Calculated properties

Task: estimate the GGA-PBE result for a B20 NiSi(001) slab (space group P2_13, cubic) (8.9 Å slab).
Answer: work function φ 4.7 eV
In experiments on NiSi (Pnma), the work function is 4.84 eV.

Q: What does GGA-PBE give for a B2 MgAu(110) slab (space group Pm-3m, cubic) (11.5 Å slab)?
A: The work function φ is 3.7 eV.

Q: What does GGA-PBE give for a face-centered cubic Ru(111) slab (8.8 Å slab)?
A: The work function φ is 4.9 eV.
Experimentally, Ru (P63/mmc) has a work function of 4.52 eV (mean of literature values, surface cleanliness less certain).

Q: What does DFT-LDA give for a (111) film of NiAg3 (about 9 Å thick, with platinum in place of the outermost silver)?
A: The work function φ is 5.9 eV.

Task: estimate the GGA-PBE result for a chlorine substitutional on selenium (6-fold site) in a sheet of Bi2Se3 (+1% in-plane biaxial strain, 4.76% Cl doping).
Answer: work function φ 4.4 eV

Task: estimate the GGA-PBE result for a (111) film of Fe (about 8 Å thick, with Ru for the outermost Fe).
Answer: work function φ 5.0 eV

Q: What does GGA-PBEsol give for a ThRhAl(10-10) slab (space group P-62m, hexagonal) (18.4 Å slab)?
A: The work function φ is 3.0 eV.

Q: What does GGA-PBE give for the (11-20) surface of HfZrN2 (space group P-6m2) (9.4 Å film)?
A: The work function φ is 3.8 eV.